First-principles data

HISS gives a carbon dangling bond back-bonded to three silicon atoms near the interface of SiO2 on the polar basal faces of 4H-SiC (model #4) (0.9 Å inside 4H-SiC from interface 2, SiO2/4H-SiC on the (000-1) C face) (remark: one site in one model; the same calculation in HSE06 failed its lab check) a 0/-1 CTL referenced to the 4H-SiC VBM of 2.19 eV.